Computed values

We ran HSE06 on a neutral O vacancy defect (site 4 of 6) in B3 K1 O6 Zn1 [#2] (44-atom simulation cell) and found that its mean outward displacement of first-shell atoms from the defect site is -0.265 angstrom and its greatest distance moved by any host atom is 0.486 angstrom.
We ran r2SCAN on the neutral Te$_{Zn}$ defect in KLiZnTe$_{2}$ [I$\bar{4}$m2] (simulation box of 25 atoms) and found that its mean outward displacement of first-shell atoms from the defect site is 0.352 angstrom and its greatest distance moved by any host atom is 0.612 angstrom.
We ran HSE06 on a (110) slab of Sr$_{3}$Zn$_{3}$Ga [P$\bar{1}$] (slab thickness = 8.4 Å) (remark: doubtful: it includes the strain energy of another functional's geometry) and found that its γ$_{surf}$ is 0.65 J/m^2.
When the (010) surface of HfIn2 [Cmmm] (20.2 Å film) is calculated with r2SCAN+SOC, the density of states within about 0.2 eV of the Fermi energy is 0.339 states/eV per atom.
When the neutral v$_{W}$ defect (site 2 of 2) in TaNbW$_{2}$Co$_{12}$ [P3m1] (simulation box of 48 atoms) is calculated with BEEF-vdW, the density of states within about 0.4 eV of the Fermi energy is 1.034 states/eV per atom, the spin polarization near the Fermi level is -28.14 %, the total spin moment m$_{s}$ of the cell is 21.19 μ_B and the maximum site-projected spin moment is 1.154 μ_B.
When a (010) slab of PbSnSSe [Cm] (slab thickness = 12.6 Å) is calculated with HSE06, the γ$_{surf}$ is 0.10 J/m^2.
We ran vdW-DF2 on a (001) slab of potassium dithiomolybdate [C2/c] (slab thickness = 12.3 Å) and found that its electron affinity is 3.81 eV.
We ran r2SCAN on CaY$_{2}$Au$_{2}$AgIn$_{3}$ [Imm2] and found that its mean atomic volume is 23.0 Å^3/atom.
When Zr4CoNi3Ge4 [I-42m] is calculated with PBEsol, the mean atomic volume is 15.4 Å^3/atom.
We ran PBEsol on the (110) surface of RhPd4Ni4 [I4/mmm] (5.6 Å film) and found that its magnetization M is 0.60 Bohr magnetons per atom.
We ran PBEsol on Hf$_{2}$NiCu$_{3}$Al$_{2}$ [P3m1] and found that its density of states within about 0.2 eV of the Fermi energy is 0.406 states/eV per atom, its Voigt–Reuss–Hill shear modulus is 81.51 GPa, its E$_{VRH}$ is 207.4 GPa, its elastic modulus C$_{11}$ is 265.9 GPa, its elastic modulus C$_{12}$ is 102.2 GPa and its elastic modulus C$_{13}$ is 88.35 GPa.
When the C$_{N}$ defect (next to 2 Ge and 2 Si) in SnGe$_{2}$Si$_{3}$N$_{8}$ [Imm2] (1 out of 16) is calculated with r2SCAN (remark: doubtful), the total spin moment m$_{s}$ of the cell is 0.500 μ_B and the maximum site-projected spin moment is 0.167 μ_B.
We ran r2SCAN on Hf$_{2}$ZrTi$_{3}$Sn$_{3}$ [Amm2] and found that its D$_{calc}$ is 8.507 g cm⁻³, its average nearest-neighbour interatomic distance is 2.819 angstrom, its unit-cell parameter a is 3.847 angstrom, its unit-cell parameter b is 12.93 angstrom, its lattice constant c is 7.441 angstrom and its mean bond length at the Zr site for 11-fold coordination is 3.124 angstrom.
We ran TM on In substituting for Mg in Mg4CuGa [I422] (1 in 16) and found that its density of states within about 0.4 eV of the Fermi energy is 0.377 states/eV per atom.
We ran HSE06 on a (110) film of Ti$_{4}$AlSb (thickness t ≈ 10 Å (ordered-cell indices)) and found that its work function Φ is 2.93 eV.
When a (100) film of CaFe2SiP (about 8 Å thick, with Ba for the outermost Ca) is calculated with r2SCAN (remark: doubtful: the cell isn't fully relaxed), the work function Φ is 2.87 eV.
We ran PBEsol on the (001) surface of Ti2Al [Pnma] (12.6 Å film) and found that its density of states within about 0.2 eV of the Fermi energy is 0.927 states/eV per atom.
When MoCo2Al [Fm-3m] is calculated with r2SCAN, the density of states within about 0.4 eV of the Fermi energy is 0.482 states/eV per atom, the spin polarization near the Fermi level is 89.65 % and the maximum site-projected spin moment is 1.319 μ_B.
We ran PET-MAD-S 1.6 (machine-learned potential) on the (110) surface of CuSnSb [F-43m] (6.9 Å film) and found that its γ$_{surf}$ is 0.44 J/m^2.
In the lab, bulk PbSnS3 (orthorhombic, Pnma) shows a band gap of 1.05 eV. We ran HSE06 on a (010) slab of suredaite (PbSnS$_{3}$) (slab thickness = 3.9 Å) and found that its computed energy band gap is 3.16 eV.
We ran MACE-MPA-0 (machine-learned potential) on Ag substituting for Mg in Mg2Ti3AlS8 [R-3m] (1 in 4) and found that its substitution energy is 1.65 eV.
When VPt$_{4}$Pd$_{2}$ [C2/m] is calculated with r2SCAN+SOC, the density of states within about 0.4 eV of the Fermi energy is 0.946 states/eV per atom.
We ran r2SCAN+SOC on a (001) slab of VMo$_{4}$ [C2/m] (slab thickness = 10.7 Å) and found that its γ$_{surf}$ is 3.35 J/m^2.
We ran r2SCAN+rVV10 on a sheet of Ge$_{2}$Te$_{3}$ [P$\bar{3}$1m] (2 layers thick) and found that its computed energy band gap is 0.00 eV.